DFT results

Task: estimate the DFT-LDA result for the (11-20) surface of Y4CuZn2Ga [R-3m] (9.9 Å film) (remark: doubtful: it includes the strain energy of another functional's geometry).
Answer: surface energy 1.25 J/m2

Task: estimate the MACE-MPA-0 (machine-learned potential) result for the (100) surface of ZrMo4 [I4/m] (14.3 Å film).
Answer: surface energy 2.47 J/m2

Q: What does DFT-LDA give for the (100) surface of InAl8 [I4/mmm] (17.6 Å film) (remark: doubtful: it includes the strain energy of another functional's geometry)?
A: The surface energy is 0.97 J/m2.

Q: What does r2SCAN+D3(BJ) give for the (11-20) surface of MgZnGa [P-6m2] (6.5 Å film)?
A: The surface energy is 1.07 J/m2.